Task: estimate the HSE result for Mg<sub>2</sub>TiSiO<sub>6</sub> in R-3, No. 148.
Answer: computed VBM–CBM gap 5.41 eV

Q: What does G0W0 with spin-orbit coupling give for KAu(SO<sub>4</sub>)<sub>2</sub> in C2/c, No. 15?
A: The computed VBM–CBM gap is 4.19 eV.

Q: What does HSE give for MgS<sub>2</sub> in Ibam, No. 72?
A: The computed VBM–CBM gap is 2.72 eV.

Task: estimate the r2SCAN+rVV10 result for Li<sub>4</sub>O(SO<sub>4</sub>) in F-43m, No. 216.
Answer: computed VBM–CBM gap 4.35 eV

Task: estimate the HSE result for sodium tin bromide in Cm, No. 8.
Answer: computed VBM–CBM gap 3.07 eV

Task: estimate the DD-RSH-CAM with spin-orbit coupling result for CaCd<sub>2</sub>As<sub>2</sub> in P-3m1, No. 164.
Answer: computed VBM–CBM gap 0.91 eV

Q: What does HSE give for Ag<sub>2</sub>SnBr<sub>6</sub> in Cm, No. 8?
A: The computed VBM–CBM gap is 1.63 eV.

Task: estimate the HSE result for K2W4O13 in C2.
Answer: computed VBM–CBM gap 3.40 eV